fct CoPt, (110) facet, slab thickness = 7.5 Å by CHGNet 0.3.0 (machine-learned potential) → E_surf 1.3 J m⁻²
epsilon-Ag₃Sn (space group Pmmn) by DFT-PBE (remark: doubtful: it includes the strain energy of another functional's geometry) → formation energy per atom 0.0 eV/atom [measured: formation enthalpy -16.7 kJ/mol, or -0.0433 eV/atom (ε, 298 K, nominal composition Ag0.744Sn0.256, tin solution calorimetry)]